First-principles data

Crystal & Symmetry & Case & Theory & Lowest ω$_{opt}$(Γ) (< 0 if imaginary) [1/cm] \\
\hline
ordered Si$_{0.5}$Ge$_{0.5}$ & No. 187 & +1.5% biaxial strain in (10$\bar{1}$0), no Poisson relaxation & Tersoff (force field) & 84.67 \\
Mg3Pd4Pb2 & P-3m1 & - & MACE-MPA-0 (machine-learned potential) & 33.76 \\
SrIr$_3$In$_2$ & No. 191 & - & GGA-PBEsol & -110.9 \\
Nb2In & Cmcm & - & MACE-MPA-0 (machine-learned potential) & 34.78 \\